DFT results

With PBEsol+D3(BJ), we obtain for KGaOS (Pmm2) a formation energy of -1.3 eV/atom.

Calculations on Co₃Ni₃Pt₂ (Pmmm) ((1,1) superlattice) with LDA yield a volume of 11 Å³/atom.

Calculations on ordered Sn₀.₅Ge₀.₅S₂ (I4̄) ((1,1) superlattice) with r²SCAN yield a formation energy of -0.4 eV/atom.

Calculations on Zn₂CrWN₄ (P3m1) ((1,1) superlattice) with GGA-PBEsol yield a density of states within about 0.4 eV of the Fermi level of 0.135 states/eV per atom.

With GGA-PBEsol, we obtain for Ti₂ON (P6̄2m) ((1,1) superlattice) a density of states within about 0.4 eV of the Fermi level of 0.537 states/eV per atom.

Calculations on AuPO2 (Pm) with LDA (remark: doubtful: it relaxed to a cell whose proportions differ from the given one's by over 8%) yield a volume of 14 Å³/atom.

With r²SCAN, we obtain for Ba2AlGaSn2H2 (P3m1) (2 + 2 superlattice) a volume of 24 Å³/atom.

With vdW-DF2, we obtain for ordered CuIn₀.₅Ga₀.₅O₂ (R3̄m) ((1,1) superlattice) (remark: doubtful: it includes the strain energy of another functional's geometry) a formation energy of -1.4 eV/atom.

With HSE06, we obtain for Sr₂Ag₄ZnGe₃ (P4̄m2) a volume of 22 Å³/atom.

Calculations on TaCoNiSi₃ (R3m) with mBEEF yield a density of states within about 0.4 eV of the Fermi level of 0.222 states/eV per atom.

With GGA-PBEsol, we obtain for Ti2Co4CuRh (P4/mmm) (2 + 2 superlattice) a density of states within about 0.4 eV of the Fermi level of 1.054 states/eV per atom, a spin polarisation near the Fermi level of -18.43 % and a largest spin moment on one atom of 0.624 μB.

Calculations on LaScZr₂P₄ (P2/m) ((1,1) superlattice) with SG4 yield a density of states within about 0.4 eV of the Fermi level of 0.372 states/eV per atom.